DFT results

compound; system; theory; remark; combined contribution of all barium atoms to the net spin magnetisation [electrons]; combined contribution of all hafnium atoms to the net spin magnetisation [electrons]; combined contribution of all oxygen atoms to the net spin magnetisation [electrons]; combined contribution of all tantalum atoms to the net spin magnetisation [electrons]
monoclinic HfO₂; Ta–Ba complex (Ta_Hf–Ba_Hf), charge 0, spin 1/2, about C1 symmetry; PBEsol on HSE06 geometries; this charge is never the stable one; 0.03; -0.01; 0.99; 0.00